Simulation summary

MACE-MPA-0 (machine-learned potential) gives a (1 1 0)-oriented C2 Cr1 Ta1 surface (P4/mmm) (8.6 Å film) a surface energy σ of 1.58 J m⁻².

r²SCAN predicts that the (100) surface of Hf2TaSi2 (P4/mbm) (16.9 Å film) has a surface energy σ of 2.80 J m⁻².

GGA-PBEsol predicts that a (1 0 0)-oriented Pt2 Sc1 Si2 surface (P4/nmm) (7.7 Å film) has a surface energy σ of 1.74 J m⁻².

MACE-MPA-0 (machine-learned potential) gives a (0 0 1)-oriented NaFeGe2O6 pyroxene surface (5.3 Å film) (remark: not the ground state) a surface energy σ of 1.00 J m⁻².